First-principles data

Within r2SCAN, orthorhombic Nb2Pt (Cmmm) is found to have a root mean square Fermi velocity of 3.07 10⁵ m/s.